| formula | space group | method | result |
|---|---|---|---|
| trigonal Tl3Mg2ZnF9 | P-3m1 | DFT (r2SCAN) | ab-plane effective electron mass 0.48 mₑ; electron effective mass along c 0.47 mₑ |
| monoclinic TlCr3Se5 | C2/m | DFT (r2SCAN) | electron m* (∥ b) 0.59 mₑ; electron effective mass at 12° from the normal to the bc plane 1.2 mₑ; electron effective mass at 12° from the c axis 7.3 mₑ |
| trigonal Cs3Sr2SnBr9 | P-3m1 | r²SCAN+rVV10 | ab-plane effective electron mass 0.52 mₑ; electron effective mass along c 2.1 mₑ |
| hexagonal Ba12Cl5F19 | P-62m | DFT (r2SCAN) | ab-plane effective electron mass 0.84 mₑ; electron effective mass along c 0.51 mₑ |
| monoclinic C7H9CuIN | C2/c | r²SCAN+rVV10 | electron effective mass m_e* at 9° from the (001) normal 2.0 mₑ; electron m* (∥ b) 3.0 mₑ; effective electron mass at 9° to the a direction 3.2 mₑ |
| C6H20N6O8Pt | P-1 | r²SCAN+rVV10 | effective electron mass at 7° to the a direction 4.5 mₑ; conduction-band effective mass 8° off the ac-plane normal 18 mₑ; electron effective mass m_e* at 11° from the (001) normal 32 mₑ |
| tetragonal CrSnF4 | I41md | r²SCAN+U | ab-plane effective electron mass 2.7 mₑ; electron effective mass along c 4.6 mₑ |
| O3-potassium chromite | - | r²SCAN+U | ab-plane effective electron mass 2.7 mₑ; electron effective mass along c 7.7 mₑ |